Calculated properties

With G0W0@HSE06, we obtain for InSe in No. 139 (start: HSE06) a least direct gap by G0W0 from HSE06 of 1.47 eV and an excess of the least direct gap over the band gap by G0W0 from HSE06 of 1.23 eV. In the lab, InSe (rhombohedral, R3m) shows a smallest direct gap of 1.35 eV. Calculations on SnGe2O6 in No. 136 (start: HSE06) with G0W0@HSE06 yield a least direct gap by G0W0 from HSE06 of 4.40 eV and an excess of the least direct gap over the band gap by G0W0 from HSE06 of 0.00 eV.